[PBEsol+SOC] MoTaN2 (P4/mmm) (remark: doubtful): density of states within about 0.2 eV of the Fermi level = 0.565 states/eV per atom
[vdW-DF-cx] Ni3Ag3Sn2 (P4mm), +4.5% shear strain between [110] and [001]: density of states within about 0.2 eV of the Fermi level = 0.618 states/eV per atom, energy relative to the unstrained cell = 5.272 meV/atom, shear stress = 2.291 GPa